| Compound | Symmetry | Method | Result |
|---|---|---|---|
| intermetallic CaScBi | I4/mmm | r2SCAN+rVV10 | C11 86.6 GPa; C12 32.0 GPa; C13 26.7 GPa; C33 97.7 GPa; C44 27.6 GPa; C66 44.6 GPa |
| scandium palladium antimonide Sc₂Pd₉Sb | P4/mmm | DFT-r2SCAN | C11 230 GPa; C12 128 GPa; C13 130 GPa; C33 225 GPa; C44 83.4 GPa; C66 82.0 GPa |
| Sr₂CN₂I₂ | C2/m | r2SCAN+rVV10 | C44 9.9 GPa; C55 21.0 GPa; C66 6.1 GPa; C15 -3.2 GPa; C25 -3.0 GPa; C35 -0.3 GPa |
| Sr₅SeS₄ | C2/m | r2SCAN+rVV10 | C44 31.2 GPa; C55 38.1 GPa; C66 47.8 GPa; C15 -4.7 GPa; C25 -10.1 GPa; C35 14.6 GPa |